Within DFT (r2SCAN), tetragonal Lu$_3$Ta$_2$N$_5$O$_2$ (I4/mmm) is found to have a hole mass (harmonic mean over directions) of 0.859 m_e.
orthorhombic La$_3$NbO$_7$ (Pnma) was studied in r2SCAN+SOC, where its hole mass (harmonic mean over directions) equals 2.701 m_e.
cubic strontium tin oxide (Pm$\bar{3}$m) (+3% equibiaxial strain in (111), other strain components zero) was studied in SG4 (remark: doubtful), where its hole mass (harmonic mean over directions) equals 1.132 m_e.
trigonal LaSnTe$_3$ (P$\bar{3}$1m) was studied in rev-vdW-DF2, where its hole mass (harmonic mean over directions) equals 0.493 m_e.
Within DFT-PBEsol, rhombohedral CsCrTe$_2$ (R3m) (remark: doubtful) is found to have a hole mass (harmonic mean over directions) of 1.780 m_e.
CaGeS2 (Fd-3m) was studied in mBJ, where its hole mass (harmonic mean over directions) equals 1.170 m_e.
Within r2SCAN+SOC, orthorhombic RbAu$_2$PSe$_4$ (I222) ((001) biaxial strain, ε = +2.25%) is found to have a hole mass (harmonic mean over directions) of 0.855 m_e, an energy relative to the unstrained cell of 4.257 meV/atom and a mean in-plane stress, positive in tension of 1.004 GPa.
Within GLLB-SC, a sheet of ordered W$_{0.5}$Mo$_{0.5}$S$_{1.5}$Te$_{0.5}$ (biaxial in-plane strain ε = +3.2%) is found to have a hole mass (harmonic mean over directions) of 1.541 m_e.
Within rev-vdW-DF2, tetragonal SiS$_2$ (silicon(IV) sulfide) (I4/mcm) is found to have a hole mass (harmonic mean over directions) of 1.755 m_e.
trigonal SnPt$_3$S$_8$ (P$\bar{3}$m1) was studied in r2SCAN+D3(BJ), where its hole mass (harmonic mean over directions) equals 1.872 m_e.
magnesium metasilicate post-perovskite (under uniaxial strain of +1.2% in the [100] direction) was studied in hybrid DFT (HSE06) (remark: doubtful), where its hole mass (harmonic mean over directions) equals 1.158 m_e.
Within DFT (r2SCAN), monoclinic Au$_2$ZnSiS$_4$ (Pc) is found to have a hole mass (harmonic mean over directions) of 0.841 m_e.
monoclinic ScAgSe$_2$ (C2/m) was studied in DFT-PBEsol, where its hole mass (harmonic mean over directions) equals 0.287 m_e, its shear modulus (Hill average) equals 23.21 GPa, its Young's modulus (Hill average) equals 60.81 GPa, its energy relative to the P3m1 structure equals -16.34 meV/atom and its Poisson's ratio (Hill average) equals 0.310.
Within DFT (r2SCAN), Cd5Mg2Te7 (R3m) (-2.4% uniaxial strain along [0001]) is found to have a hole mass (harmonic mean over directions) of 0.301 m_e, an energy relative to the unstrained cell of 3.277 meV/atom and a uniaxial stress, positive in tension of -1.183 GPa.
monoclinic NaLa$_2$TlTe$_4$ (P2/m) was studied in DFT-PBEsol, where its hole mass (harmonic mean over directions) equals 0.296 m_e.
monoclinic C$_7$H$_6$P$_2$ (P2$_1$) was studied in rVV10 (remark: doubtful: the cell isn't fully relaxed), where its hole mass (harmonic mean over directions) equals 3.217 m_e.
Al2B4N3As3 (Amm2) (on the lattice of Ga2B4N3As3) was studied in DFT (LDA), where its hole mass (harmonic mean over directions) equals 0.389 m_e.
InVO4 (I41/a) (+1.5% shear strain between [100] and [001]) was studied in DFT (r2SCAN) (remark: doubtful), where its hole mass (harmonic mean over directions) equals 1.893 m_e.
Within DFT (r2SCAN), hexagonal ZnTe (zinc telluride) (P6$_4$22) ((10$\bar{1}$0) biaxial strain, ε = -3%) is found to have a hole mass (harmonic mean over directions) of 0.186 m_e, an energy relative to the unstrained cell of 17.28 meV/atom and a mean in-plane stress, positive in tension of -3.581 GPa. As measured, unstrained ZnTe (phase not stated) has a hole mass of 0.6 m_e (weighted average).
orthorhombic Au$_2$ZnSiSe$_4$ (Pmn2$_1$) was studied in DFT (r2SCAN) (remark: doubtful), where its hole mass (harmonic mean over directions) equals 0.656 m_e.
orthorhombic CTe$_2$ (carbon ditelluride) (Pbcn) ((001) biaxial strain, ε = +0.8%) was studied in rVV10 (remark: doubtful), where its hole mass (harmonic mean over directions) equals 0.324 m_e.
monoclinic C$_4$H$_6$N$_6$O$_3$ (C2/c) (under 3 GPa pressure) was studied in TASK (remark: doubtful), where its hole mass (harmonic mean over directions) equals 3.748 m_e.
Within vdW-DF-cx, PbSrPBr (R3m) is found to have a hole mass (harmonic mean over directions) of 0.734 m_e.
trigonal SrHfN$_2$O$_8$ (P$\bar{3}$) was studied in DFT (LDA), where its hole mass (harmonic mean over directions) equals 1.608 m_e.